Within SCAN, ScP₂S₄I in #123 (P = 4.5 GPa) is found to have a D(E) averaged from about 0.2 eV below to about 0.2 eV above EF of 0.240 states/eV per atom. Within PW91, NiZnPCl in #119 (P = 6 GPa) is found to have a D(E) averaged from about 0.2 eV below to about 0.2 eV above EF of 0.534 states/eV per atom. Within DFT (LDA), InBPAs in P3m1 is found to have a D(E) averaged from about 0.2 eV below to about 0.2 eV above EF of 0.079 states/eV per atom, a G_VRH of 48.58 GPa, a VRH-averaged elastic modulus E of 122.9 GPa, an elastic stiffness constant C11 of 138.3 GPa, an elastic stiffness constant C12 of 49.69 GPa and an elastic stiffness constant C13 of 45.36 GPa. Within DFT-PBEsol, Co2Pt2SnSb in R3m is found to have a D(E) averaged from about 0.2 eV below to about 0.2 eV above EF of 1.535 states/eV per atom, a DOS spin polarization near EF of -70.80 % and a maximum local spin moment of 1.719 μB. ZnSn₂Te₃ in #164 was studied in DFT-PBE (remark: doubtful), where its D(E) averaged from about 0.2 eV below to about 0.2 eV above EF equals 0.214 states/eV per atom. Within DFT-PBE, NbTa₃HfC₅ in #44 ((001) plane strained biaxially by +1.5%) is found to have a D(E) averaged from about 0.2 eV below to about 0.2 eV above EF of 0.293 states/eV per atom, an energy difference ΔE with respect to the unstrained lattice of 10.01 meV atom⁻¹ and an average in-plane stress (tensile positive) of 9.195 GPa. PbGaTi₆ in #187 (P = 2 GPa) was studied in DFT-PBEsol (remark: doubtful), where its D(E) averaged from about 0.2 eV below to about 0.2 eV above EF equals 0.855 states/eV per atom. Within DFT-PBEsol, fluorite-type CuAl₂ in #225 is found to have a D(E) averaged from about 0.2 eV below to about 0.2 eV above EF of 0.281 states/eV per atom and a ⟨vF⟩ of 11.49 10⁵ m/s. TaGaCGe in #156 was studied in DFT-PBEsol, where its D(E) averaged from about 0.2 eV below to about 0.2 eV above EF equals 0.422 states/eV per atom. Within DFT-PBE, an ultrathin sheet of InAsS₄ (biaxially strained in plane by +1%) (remark: doubtful: the average over energy may be far from the value at the Fermi level itself, and can even change the other way) is found to have a D(E) averaged from about 0.2 eV below to about 0.2 eV above EF of 0.385 states/eV per atom. Within revPBE, Ga₂NbTi in #47 (-2.25% equibiaxial strain in (001), other strain components zero) is found to have a D(E) averaged from about 0.2 eV below to about 0.2 eV above EF of 0.452 states/eV per atom and a ⟨vF⟩ of 4.997 10⁵ m/s. Within DFT (LDA), europium selenide in #225 (with the lattice vectors of EuS) (remark: doubtful) is found to have a D(E) averaged from about 0.2 eV below to about 0.2 eV above EF of 0.787 states/eV per atom and a DOS spin polarization near EF of 79.21 %.